Simulation summary

GW (G₀W₀@r²SCAN) gives B4P3As (space group P3m1) (+2.4% shear strain between [11-20] and [1-100]) a calculated band-gap energy of 1.36 eV.
HSE06 predicts that Hf5Ir (space group C2/m) (on the lattice of Ta5Ir) has a calculated band-gap energy of 0.00 eV.
HSE06 gives Al2GaP2As (space group I4mm) (+1.5% biaxial strain in the (110) plane) a calculated band-gap energy of 0.00 eV.
HSE06 gives NaLi2AcP2 (space group P-3m1) a calculated band-gap energy of 1.48 eV.
HSE06 gives Rh7Au2 (space group P-31m) a calculated band-gap energy of 0.00 eV.
GFN1-xTB (tight binding) predicts that Ge3PbC6 (space group R3m) has a calculated band-gap energy of 0.00 eV.
evGW0@r²SCAN predicts that Ba3ZrTi2O9 (space group Amm2) (at 6 GPa) has a calculated band-gap energy of 4.04 eV.
DD-r²SCANH gives InGaAl5As7 (space group R3m) (on the lattice of InGaAl5P7) a calculated band-gap energy of 1.56 eV.